Q: What does LAK on r2SCAN geometries give for a Ga atom (bonded to 5 O; 2.50 Å from the defect) at interstitial H (charge +1; as a hydroxyl; nearest metals In at 2.5 Å, In at 2.5 Å, Ga at 2.5 Å, Ga at 2.5 Å and In at 2.9 Å) in amorphous In-Ga-Zn oxide (In:Ga:Zn = 2:1:1) (remark: such values missed their lab check; a learned potential made the glass)?
A: The nuclear quadrupole coupling constant C_Q of ⁷¹Ga is -19.3 MHz.

Task: estimate the HSE06 on r2SCAN geometries result for a Ga atom (bonded to 4 O; 3.14 Å from the defect) at interstitial H (charge -1; as H on metal; nearest metals Ga at 1.6 Å, Zn at 1.7 Å, Zn at 2.8 Å, Ga at 3.1 Å and Zn at 3.4 Å) in amorphous gallium zinc oxide with an atomic Ga:Zn ratio of 1:2 (remark: such values missed their lab check; a learned potential made the glass; usually not the lowest form at this charge; includes a lasting rearrangement of the glass).
Answer: nuclear quadrupole coupling constant C_Q of ⁷¹Ga 20.3 MHz

Q: What does r2SCAN give for a Ga atom (bonded to 5 O; 3.91 Å from the defect) at an O vacancy with one H 2.4 Å away (charge -1; as H on metal; the missing O was bonded to 2 Ga and 1 Zn; the metals nearest to the vacant site are Ga at 1.5 Å, Zn at 1.7 Å, Ga at 2.1 Å, Ga at 2.6 Å and Ga at 2.9 Å) in amorphous gallium zinc oxide with an atomic Ga:Zn ratio of 5:1 (remark: such values missed their lab check; a learned potential made the glass; metals trap two of the electrons)?
A: The nuclear quadrupole coupling constant C_Q of ⁷¹Ga is 20.0 MHz and the quadrupole asymmetry parameter η is 0.23.

Q: What does r2SCAN give for a Ga atom (bonded to 5 O at 1.90 to 1.98 Å) in amorphous InGaZnO_x (In/Ga/Zn molar ratio 1/4/1) (defect-free, quenched sample 3) (remark: such values missed their lab check; a learned potential made the glass)?
A: The nuclear quadrupole coupling constant C_Q of ⁷¹Ga is 15.8 MHz and the quadrupole asymmetry parameter η is 0.41.